Simulation summary

Compound, Symmetry, System, Functional, Remark, Result
aluminum nitride, -, "complex formed by a B substitutional on Al and an Al vacancy, charge -1, spin 1, about C1 symmetry, nucleus: Al with 4 N at 1.87 to 1.95 Å, 1.95 Å from the atom with the most spin", r2SCAN on HSE06 geometries, the isotropic part lacks core polarization, ²⁷Al isotropic hyperfine coupling constant -12.8 MHz; b(²⁷Al) = (A∥ − A_iso)/2 0.35 MHz
the gas-phase protolysis SiH3N(CH3)2 + HN(CH3)2 → SiH2(N(CH3)2)2 + H2, -, -, transition-state theory with Eckart tunneling on ωB97M-V//ωB97X-D3(BJ), this method missed its lab check on rates, log10 of the reaction efficiency k/k_coll at 100 °C in the high-pressure limit -22.2; log10 of the reaction efficiency k/k_coll at 200 °C in the high-pressure limit -19.0; log10 of the reaction efficiency k/k_coll at 300 °C in the high-pressure limit -16.8; log10 of the reaction efficiency k/k_coll at 400 °C in the high-pressure limit -15.2
amorphous Al2O3 on amorphous InGaZnO4, -, O atom (bonded to 3 Al at 1.80 to 1.90 Å; 2.8 Å from the defect's centre; 1.0 Å into the amorphous Al2O3 from the interface) at an O vacancy with added F (charge +1; 0.9 Å into the amorphous Al2O3 from the interface) in a stack, r2SCAN ΔSCF on HSE06 geometries, atoms' shifts narrowly missed their lab check; one small model of the interface; includes a wider rearrangement of the stack; atoms move off their sites, EB − ⟨EB⟩ for O 1s (average taken inside the amorphous Al2O3 without the defect) 1.08 eV
zirconium carbide, Fm-3m, migration of the Nb interstitial, r2SCAN meta-GGA, -, QTAIM charge of Nb in the ground-state configuration 1.22 e; magnetic moment of Nb in the lowest-energy state 0 Bohr magnetons; defect relaxation volume in the ground state 27.4 Å^3; closest Nb-C contact in the lowest-energy structure 2.03 angstrom; closest Nb-Zr contact in the lowest-energy structure 2.49 angstrom
O vacancy with 2 F atoms added near the interface between orthorhombic HfO2(100) and amorphous SiO2, -, "orthorhombic HfO2 side, distance to interface 1 = 0.3 Å", r2SCAN meta-GGA, one site in one model; a metastable level in HSE06; the same calculation in HSE06 missed its lab check, CTL (+1/0) relative to the o-HfO2 VBM 0.49 eV
gallium arsenide, -, "complex formed by As on the Ga site and H in an interstitial position, charge 0, spin 1/2, about C3v symmetry, nucleus: Ga with 4 As at 2.45 to 2.46 Å, 6.05 Å from the atom with the most spin, mean of 6 alike", HSE06 hybrid DFT, this charge is never the stable one; the isotropic part lacks core polarization, gallium-69 hyperfine parameter along the principal axis of weakest coupling 33.9 MHz; ⁶⁹Ga principal hyperfine coupling constant (second largest in magnitude) 34.1 MHz; largest-magnitude principal value of the ⁶⁹Ga hyperfine tensor 37.9 MHz
pristine m-ZrO2(001), -, "ordered monolayer of the sulfonic acid C12H26O3S (R-SO3H → RSO3* + H*, R = dodecyl, H* on a surface anion), coverage 2.48 molecules nm⁻², 2 per surface cell", rev-vdW-DF2, includes a rearrangement of the surface, "gauche defect count of the molecular tails 0 per cell; mean number of adsorbate–substrate bonds 2 per molecule; avg. bond length, adsorbate O to substrate Zr 2.24 angstrom"
bixbyite In2O3, Ia-3, "Ge on In's site next to Mg on In's site, charge +1, spin 1/2, on the In site with 6 O at a mean 2.18 Å and the In site with 6 O at a mean 2.19 Å, about C1 symmetry, nucleus: O with 1 Mg at 2.09 Å and 3 In at 2.21 to 2.23 Å, 2.53 Å from the atom with the most spin", r2SCAN on HSE06 geometries, "a lower, rearranged state exists", ¹⁷O CQ -2.59 MHz; ∫(ρ↑ − ρ↓) dV over the atom's Voronoi cell 0.189 electrons
atomic O on the stepped Ru(10-15) surface, -, "the most weakly bound atom of an adsorbed layer of 4.9 O atoms/nm² (5 per cell), with the others left on the surface, most stable site", rev-vdW-DF2, -, h_O above the clean-surface top atomic plane 0.78 angstrom; nearest-neighbor O–Ru distance 1.99 angstrom; nearest-neighbor O–O distance between this atom and the rest of the layer 2.71 angstrom; Bader net atomic charge Q(O) -0.80 e
α-cristobalite SiO2(101) surface with 4.9 single silanol groups per nm², -, "band of the O-C stretch of CH3 bonded to O (the 2nd highest in wavenumber of 3 such; one mode per cell) at the reacting site before the step O-Hf(OMe)3* + H2S → O-Hf(OMe)2(SH)* + MeOH (earlier: Hf(OMe)4 monomer binds at O-H and loses OMe as MeOH), 1.6 nm² supercell", rev-vdW-DF2, -, average length of the stretching bonds 1.422 angstrom
3C-SiC (F-43m) containing 1.5×10²¹ cm⁻³ of substitutional Pb_Si (3.12% of the Si sublattice), -, "periodically repeated neutral dopants, lattice constants fixed at the undoped r2SCAN values, no SOC", HSE06 on r2SCAN geometries, not checked against measurements, "energy shift of the top of the valence band on doping, with the cores of the host atoms lined up 0.055 eV; unfolded spectral weight of the valence band maximum 86 %; atom-projected weight of Pb at the valence band edge EV 4.7 %; dopant-induced CB edge shift (host-core reference) 0.055 eV; band-unfolding weight of the CBM state 96 %; Pb character at the bottom of the conduction band 3.2 %"
reaction CO* → C* + O* on Al/Cu-terminated θ-CuAl2(101), -, -, harmonic transition-state theory on r2SCAN+rVV10//rev-vdW-DF2, the same calculation in rev-vdW-DF2 missed its lab check on barriers, log10 k_fwd (s⁻¹) at 200 °C 6.5; log10 k_fwd (s⁻¹) at 300 °C 7.6; log10 k_fwd (s⁻¹) at 400 °C 8.3; log10 of the reactive sticking probability at 300 °C -2.6